Simulation summary

| compound | system | theory | remark | result |
|---|---|---|---|---|
| a-InGaZnO4 | Ga atom (bonded to 4 O; 3.19 Å from the defect) at an O vacancy holding one H (charge -1; as H on metal; the missing O was bonded to 3 In and 1 Zn; nearest metals Zn at 1.6 Å, In at 1.9 Å, In at 2.4 Å, In at 2.4 Å and Ga at 3.5 Å) | HSE06 on r2SCAN geometries | such values missed their lab check; a learned potential made the glass; metals trap two of the electrons, and in HSE06 such forms are almost never as stable as charge +1 | gallium-71 quadrupolar coupling C_Q -14.4 MHz |
| a-Ga2O3 | Ga atom (bonded to 4 O; 3.86 Å from the defect) at interstitial H (charge -1; as H on metal; nearest metals Ga at 1.5 Å, Ga at 2.3 Å, Ga at 3.0 Å, Ga at 3.4 Å and Ga at 3.5 Å) | LAK on r2SCAN geometries | such values missed their lab check; a learned potential made the glass; usually not the lowest form at this charge; includes a lasting rearrangement of the glass | gallium-71 quadrupolar coupling C_Q -12.9 MHz |
| amorphous In-Ga mixed oxide with a molar In-to-Ga ratio of 1:1 | Ga atom (bonded to 5 O; 2.94 Å from the defect) at an O vacancy holding one H (charge -1; as H on metal; the missing O was bonded to 1 In and 2 Ga; nearest metals Ga at 1.9 Å, Ga at 2.0 Å, In at 2.2 Å, In at 3.1 Å and Ga at 3.2 Å) | LAK on r2SCAN geometries | such values missed their lab check; a learned potential made the glass; it may ionize in a larger cell; metals trap two of the electrons, and in HSE06 such forms are almost never as stable as charge +1 | gallium-71 quadrupolar coupling C_Q -11.5 MHz |
| amorphous In-Ga-Zn oxide (In:Ga:Zn = 1:3:2) | Ga atom (bonded to 5 O; to 4 O without the defect; 3.29 Å from the defect) at an O vacancy (charge +2; the missing O was bonded to 1 In, 1 Ga and 1 Zn; nearest metals In at 2.4 Å, Zn at 2.4 Å, Ga at 3.2 Å, Ga at 3.3 Å and In at 3.4 Å) | r2SCAN | such values missed their lab check; a learned potential made the glass; includes a lasting rearrangement of the glass | gallium-71 quadrupolar coupling C_Q 12.5 MHz; ηQ 0.43 |